Computed values

compound	space group	case	theory	remark	result
unimolecular decomposition of TaCl₃(g) to TaCl₂(g) and Cl(g)	-	-	B2GP-PLYP-D3(BJ)//ωB97X-D3(BJ)	not checked against measurements; a ground state's spin is unsure	dissociation energy at 0 K 4.87 eV
diamond cubic Si	Fd-3m	As on Si's site next to interstitial C, in its lowest form at each charge	HSE	-	lowest principal elastic dipole moment at charge -1 and E_F = E_v (positive sign: defect expands the lattice) -5.6 eV; intermediate principal double-force moment of the defect (elastic dipole, positive = expansive), charge -1, Fermi level at the top of the valence band 1.7 eV; maximum eigenvalue of the elastic dipole tensor P_ij for q = -1 and E_F = E_VBM (positive = expansive) 16.0 eV